Simulation summary

- Tl2SeBr4 (space group I4/mmm): HSEsol mean atomic volume 34.0 Å^3/atom
- Mg3ZnSe4 (space group P-43m): the Bethe-Salpeter equation (on r²SCAN's bands) lowest singlet exciton binding energy from the Bethe–Salpeter equation 0.128 eV, lowest bright exciton oscillator strength for optimally polarised light 0.9 per nm³, total oscillator strength of the lowest bright exciton 0.86 per nm³, splitting between the lowest singlet and the first non-dark singlet 0.000 meV, splitting between the lowest singlet and the lowest bright exciton 0.000 meV
- trigonal CaZn$_{2}$As$_{2}$ (space group P$\bar{3}$m1): strained cells' stresses (r²SCAN) longitudinal elastic constant supplied to AMSET 120 GPa
- trigonal MgZnTeS (space group P3m1): DFT (r2SCAN) E$_{form}$ -1.06 eV per atom
- orthorhombic V$_{4}$Si$_{2}$C (space group Pbam): DFT (r2SCAN) E$_{form}$ -0.58 eV per atom
- monoclinic InGa$_{2}$Te$_{3}$ (space group C2/m): r²SCAN+rVV10 largest eigenvalue of κ$_{lat}$ (r2SCAN, phonon BTE, T = 300 K) 7.62 W/(m·K)
- milotaite (PdSbSe): DFT-PBEsol magnetic moment per atom 0.00 μ_B/atom
- ilmenite-type MgTiO$_{3}$: the Bethe-Salpeter equation for an X-ray absorption spectrum (on r²SCAN's bands) O K-edge XANES first-peak cross section (BSE) 1.57 Mb